DFT results

| crystal | symmetry | case | method | workfunction [eV] | experiment |
|---|---|---|---|---|---|
| Ag₂CuSe₄Sn (001) | I4̄ | terminated by 2 Se over AgSn | r²SCAN+rVV10 | 5.1 | - |
| NbP (niobium phosphide) | P$\bar{6}$m2, no. 187 | (10$\bar{1}$0) face, top layer Nb, then P | DFT-r2SCAN | 4.1 | - |
| half-Heusler TiCoAs | F-43m | (111) surface, ending in As over Co | DFT-r2SCAN | 5.0 | - |
| Dy$_3$Fe$_2$Si$_3$ (dysprosium iron silicide) | Cmcm, no. 63 | (021) face, top layer Si, then DyFe | DFT-r2SCAN | 2.6 | - |
| intermetallic TaIr (101) | Pmma, no. 51 | top layer Ir, then Ta | DFT-r2SCAN | 4.7 | - |
| intermetallic MnCo$_3$Ga$_2$ (001) | Cmmm, no. 65 | top layer MnGa$_2$, then 3 Co | DFT-r2SCAN | 3.7 | - |
| InSb-IV | Cmcm | (001) surface, ending in InSb over In | r²SCAN+rVV10 | 4.4 | InSb (zinc blende, F-43m): work function = 4.77 eV |
| intermetallic Ca$_2$Pt$_2$Cd (101) | Immm, no. 71 | top layer Cd, then Ca | DFT-r2SCAN | 3.5 | - |
| D022 VPd$_3$ (112) | - | top layer VPd$_3$, then VPd$_3$ | DFT-r2SCAN | 4.7 | - |
| Ru2Zn3Sn2 | Pnma | (001) surface, ending in Sn over Zn | DFT-r2SCAN | 4.5 | - |
| Ga$_4$BiAs$_3$ (gallium bismuth arsenide) | Amm2, no. 38 | (010) face, top layer half a plane of As, then Ga | r²SCAN+rVV10 | 4.2 | - |
| Co$_3$CdN (cobalt cadmium nitride) | Pm$\bar{3}$m, no. 221 | (111) face, top layer half a plane of N, then Co$_3$Cd | DFT-r2SCAN | 4.9 | - |